Computed values

With HSE06, we obtain for a substitutional nitrogen impurity at the oxygen site next to a substitutional titanium impurity at the zirconium site in m-zirconium oxide (charge +2, spin 1/2, on the O site with 3 Zr at a mean 2.09 Å, about C1 symmetry, nucleus: Ti with 6 O at 1.92 to 2.28 Å and 1 N at 2.02 Å, part of the defect, 2.02 Å from the atom with the most spin) (remark: transition-metal guests' couplings missed their lab check; much of the isotropic part may be the PAW potential's error; the orbital term is left out, and may be large) a ⁴⁷Ti isotropic hyperfine coupling constant of 1.19 MHz.

With r²SCAN on HSE06 geometries, we obtain for a substitutional cobalt impurity at the titanium site in anatase titania in I41/amd (charge -1, spin 2, about Cs symmetry, nucleus: Ti with 6 O at 1.87 to 2.00 Å, 3.78 Å from the atom with the most spin) (remark: hardly checked against measurements for such a metal; in a test radical the isotropic part was over 25% off the all-electron value) a ⁴⁷Ti isotropic hyperfine coupling constant of -1.22 MHz and an axial component of the ⁴⁷Ti hyperfine tensor, (A∥ − a_iso)/2 of -0.25 MHz.

With DD-PBE0 on HSE06 geometries, we obtain for a substitutional germanium impurity at the aluminum site next to a substitutional titanium impurity at the aluminum site in w-aluminium nitride (charge +1, spin 1/2, about Cs symmetry, nucleus: Ti with 4 N at 1.95 to 2.11 Å, part of the defect and with the most spin) (remark: transition-metal guests' couplings missed their lab check; much of the isotropic part may be the PAW potential's error; the orbital term is left out, and may be large) a ⁴⁷Ti isotropic hyperfine coupling constant of 36.5 MHz.

With DD-PBE0 on HSE06 geometries, we obtain for a substitutional barium impurity at the hafnium site next to a substitutional titanium impurity at the hafnium site in monoclinic hafnium dioxide (charge -1, spin 1/2, about C1 symmetry, nucleus: Ti with 6 O at 1.85 to 2.18 Å, part of the defect, 2.97 Å from the atom with the most spin) (remark: transition-metal guests' couplings missed their lab check; this charge is never the stable one) a ⁴⁷Ti isotropic hyperfine coupling constant of 2.52 MHz and an axial component of the ⁴⁷Ti hyperfine tensor, (A∥ − a_iso)/2 of 0.28 MHz.

Calculations on a substitutional titanium impurity at the hafnium site next to an interstitial hydrogen atom in zircon-type hafnium orthosilicate (charge 0, spin 1/2, about C1 symmetry, nucleus: Ti with 8 O at 2.03 to 2.33 Å, part of the defect and with the most spin) with HSE06 (remark: transition-metal guests' couplings missed their lab check; much of the isotropic part may be the PAW potential's error; the orbital term is left out, and may be large) yield a ⁴⁷Ti isotropic hyperfine coupling constant of 47.1 MHz.

Calculations on a substitutional ruthenium impurity at the titanium site in tetragonal strontium titanium oxide (charge +2, spin 1, about C1 symmetry, nucleus: Ti with 6 O at 1.88 to 2.01 Å, 3.93 Å from the atom with the most spin) with r²SCAN on HSE06 geometries (remark: hardly checked against measurements for such a metal; some of the distortion may be the host's own; in a test radical the isotropic part was over 25% off the all-electron value) yield a ⁴⁷Ti isotropic hyperfine coupling constant of 0.74 MHz and an axial component of the ⁴⁷Ti hyperfine tensor, (A∥ − a_iso)/2 of -0.04 MHz.

Calculations on a substitutional gallium impurity at the silicon site next to a substitutional titanium impurity at the silicon site in 4H-carborundum (4H polytype, charge 0, spin 1/2, on the hexagonal site of Si and the quasi-cubic site of Si, about Cs symmetry, nucleus: Ti with 4 C at 1.97 to 2.01 Å, part of the defect, 3.7 Å from the atom with the most spin) with PBEsol on HSE06 geometries (remark: transition-metal guests' couplings missed their lab check; probably depends on the cell's size) yield a ⁴⁷Ti isotropic hyperfine coupling constant of 0.17 MHz and an axial component of the ⁴⁷Ti hyperfine tensor, (A∥ − a_iso)/2 of -0.11 MHz.

Calculations on a substitutional titanium impurity at the gallium site in β-gallia (charge 0, spin 1/2, on the Ga site with 6 O at a mean 2.00 Å, about Cs symmetry, nucleus: Ti with 6 O at 1.96 to 2.14 Å, part of the defect and with the most spin) with r²SCAN on HSE06 geometries (remark: transition-metal guests' couplings missed their lab check; much of the isotropic part may be the PAW potential's error; the orbital term is left out, and may be large; in a test radical the isotropic part was over 25% off the all-electron value) yield a ⁴⁷Ti isotropic hyperfine coupling constant of 18.6 MHz.